the aqueous [CuF(H<sub>2</sub>O)<sub>2</sub>] complex (T-shaped, singlet) was studied in ωB97M-V/SMD//B3LYP-D4 with no outer waters, where its intrinsic atomic orbital charge on Cu equals 0.74 e, its intrinsic atomic orbital charge on the F ligand equals -0.86 e, its mean intrinsic atomic orbital charge per water ligand equals 0.06 e and its intrinsic atomic orbital charge on the most positive H equals 0.442 e.
Within rev-vdW-DF2//r2SCAN+rVV10, SiMe3Cl adsorbed on aminated monoclinic HfO2(001), with 3.8 bridging NH2 and 3.8 bridging OH per nm² (coverage 0.95 per nm², reacted: split into SiC3H9 (on N) and Cl (on Hf), 1 Si-Cl bond opened) (remark: not checked against measurements; the surface is metastable, as it has a lower form; other products may be lower) is found to have a reactive adsorption energy from the gas (negative if exothermic) of -0.88 eV.
Within harmonic transition-state theory on RPBE//rev-vdW-DF2, CHCHCHCCH* → CHCHCH* + CHC* on Si-terminated RhSi(011) (MnP type, lattice parameters b < a < c) is found to have a log10 of the forward rate constant in s⁻¹ (200 °C) of 0.6, a log10 of the forward rate constant in s⁻¹ (300 °C) of 2.9, a log10 of the forward rate constant in s⁻¹ (400 °C) of 4.5 and a log10 of the backward rate constant in s⁻¹ (300 °C, per site at unit coverages) of 2.2.
Nb4V2Si5 (space group Ibam) (r2SCAN structure, axes c < a < b) was studied in GGA-PBEsol, where its ballistic conductance per area (across the (001) plane) equals 0.415 ×10¹⁵ S/m², its ballistic conductance per area (across the (100) plane) equals 0.375 ×10¹⁵ S/m², its ballistic conductance per area (across the (010) plane) equals 0.288 ×10¹⁵ S/m², its ballistic conductance per area (across the (110) plane) equals 0.366 ×10¹⁵ S/m², its ballistic conductance per area (across the (101) plane) equals 0.421 ×10¹⁵ S/m² and its ballistic conductance per area (across the (011) plane) equals 0.413 ×10¹⁵ S/m².
Within LDA, anatase-phase TiO<sub>2</sub> with 1 Bi substituted for Ti and 1 H inserted interstitially in a cell of 8 formula units (lowest-energy configuration in the search, zero-stress geometry, symmetry P1, a ≤ b along the parent anatase axes, single-domain crystal at constant strain, 0 K) (remark: the same calculation in r2SCAN+rVV10 missed its lab check; the cell is polar, so this may be a frozen ferroelectric's response) is found to have a permittivity between fields of ±1 MV/cm (along a) of 41.2, a polarization induced by 1 MV/cm (along a, in the stiffer sense) of 3.53 μC/cm², an energy density stored at 1 MV/cm (along a, in the stiffer sense) of 1.75 J/cm³, a polarization induced by 1 MV/cm (along a, in the softer sense) of 3.59 μC/cm² and an energy density stored at 1 MV/cm (along a, in the softer sense) of 1.79 J/cm³.
Within RPBE//rev-vdW-DF2, the carbon-depositing step CH<sub>3</sub>C(C)O* → CH<sub>3</sub>CO* + C* on the (111) face of nickel (remark: not checked against measurements) is found to have a reaction energy (each species adsorbed separately) of 0.75 eV.
gaseous S(NH2)2 (name: diamidosulfur) was studied in binary-encounter-Bethe (BEB) theory on Hartree-Fock orbitals with an ωB97M-V threshold (remark: not checked against measurements), where its total electron-impact ionization cross section at 10 eV equals 0.170 Å², its total electron-impact ionization cross section at 12 eV equals 0.672 Å², its total electron-impact ionization cross section at 15 eV equals 1.72 Å², its total electron-impact ionization cross section at 20 eV equals 3.42 Å², its total electron-impact ionization cross section at 30 eV equals 6.00 Å² and its total electron-impact ionization cross section at 50 eV equals 8.16 Å².
Bis(cyclopentadienyl)dihydridomolybdenum adsorbed on bare W(110) slab (supercell area of 1.13 nm²) was studied in r2SCAN+rVV10 (remark: the adsorbed molecule has a nearly broken bond), where its molecular adsorption energy (negative if bound) equals -5.46 eV.
a freestanding (001) film of orthorhombic TiO<sub>2</sub> (brookite, space group Pbca) with a thickness of 6 cation layers (indexing cell 9.2 Å × 5.4 Å × 5.1 Å, O-to-NH substitution density of 2 per 50 Å² per side) was studied in one-shot HSE06 on r2SCAN+rVV10 orbitals and geometries (remark: not checked against measurements; sensitive to the arrangement of H; the k-mesh can miss a band edge), where its ionisation energy (mean of both faces) equals 7.44 eV.
The band of the O-H stretch of OH bonded to two Zn (the higher in wavenumber of 2 such; one mode per cell) on amorphous InGaZnO<sub>4</sub> slab bearing 6.9 OH per square nanometer of surface (simulation cell of 1.2 nm²) was studied in GGA-PBEsol (remark: one small patch, and a learned potential made the glass), where its mean length of the stretching bonds equals 0.971 Å.
the reaction Ru(acac)2* → Ru(acac)* + acac* on Al-terminated RuAl(100) (acac: acetylacetonate) was studied in optB88-vdW//rev-vdW-DF2 (remark: this method puts whole depositions too far uphill), where its reaction energy (each species adsorbed separately) equals 0.41 eV.
a thermal ALD recipe for Rh on Rh(111) that doses dicarbonyl(cyclopentadienyl)rhodium(I), CH<sub>3</sub>CH<sub>2</sub>I and H<sub>2</sub> in that order (doses: 10 Pa for 2 s then 100 Pa for 10 s then 100 Pa for 10 s, with 5 s purges) was studied in a mean-field microkinetic model on r2SCAN+rVV10//rev-vdW-DF2 (worse than guessing on published processes) (remark: this model missed its lab check; the model has no sink for the precursor's carbon, so any that stays limits growth; no sign that the precursor is stable; the slab's lower magnetic state isn't used; the window has gaps), where its highest temperature of the ALD window (scanned from 50 to 400 °C) equals 400 °C.
Within HSE06 (partly with r2SCAN force constants) + T-matrix and Boltzmann transport, Sc<sub>C</sub> in diamond (carbon) (charge state +1, free-carrier scattering neglected, defect concentration 1 × 10²⁰ cm⁻³) (remark: the same calculation in r2SCAN missed its lab check on dopants that give free carriers; rough, as its electronic state depends on the k-points) is found to have a mean phonon-defect scattering rate from the force-constant change alone (4 THz) of 0.91 ns⁻¹, a mean phonon-defect scattering rate from the force-constant change alone (6 THz) of 7.9 ns⁻¹, a mean phonon-defect scattering rate from the force-constant change alone (8 THz) of 60 ns⁻¹, a mean phonon-defect scattering rate from the force-constant change alone (12 THz) of 170 ns⁻¹, a mean phonon-defect scattering rate from the force-constant change alone (16 THz) of 200 ns⁻¹ and a mean phonon-defect scattering rate from the force-constant change alone (24 THz) of 140 ns⁻¹.
An O atom (neighbours Ga at 1.95 Å (which has 4 O), Zn at 2.09 Å (4 O), In at 2.13 Å (5 O), In at 2.28 Å (6 O); 2.47 Å from the defect) at an O vacancy (charge +2; the missing O was bonded to 3 In; nearest metals In at 2.2 Å, In at 2.9 Å, In at 3.0 Å, Zn at 3.1 Å and Ga at 3.6 Å) in amorphous multicomponent oxide with In, Ga and Zn cations in a mole ratio of 2:1:2 was studied in LAK on r2SCAN geometries (remark: such values missed their lab check; a learned potential made the glass), where its quadrupole coupling C_Q of ¹⁷O equals 2.29 MHz and its field-gradient asymmetry η equals 0.87.
The reaction Sc* + NH3(g) → Sc(NH3)* at a top Sc atom (originally bonded to 5 F) on ScF<sub>3</sub>(100) (5-fold-coordinated site) (cell area 1.62 nm²) was studied in rev-vdW-DF2//r2SCAN+rVV10 (remark: not checked against measurements), where its reaction energy of the ligand's uptake equals -1.66 eV.
CH<sub>2</sub>C(C)C(C)CHO* + O* -> CH<sub>2</sub>C(C)C(C)CO* + OH* on Ru (0001) was studied in rev-vdW-DF2, where its C-H distance in the transition state (breaking bond) equals 1.52 Å, its H-O distance in the transition state (forming bond) equals 1.14 Å, its magnitude of the transition state's imaginary frequency (rigid slab) equals 1037 cm-1, its net Bader charge on the adsorbate in the transition state equals -2.07 e and its zero-point correction to the forward barrier equals -0.16 eV.